Ag_4 cluster on hydroxylated α-Al2O3(0001) with 15.3 bridging OH groups per nm², putative global minimum, unreacted with the surface by r2SCAN+rVV10 (remark: this method missed its lab check) => binding energy per atom relative to isolated adatoms (positive = bound) 1.03 eV, E_detach (one atom to an isolated adatom) 1.72 eV, formation energy per atom with respect to bulk metal 1.50 eV, energy released per atom on forming the adsorbed cluster from free gas-phase atoms (positive if exothermic) 1.67 eV, E_frag (2 + 2 atoms, fragments adsorbed) 0.95 eV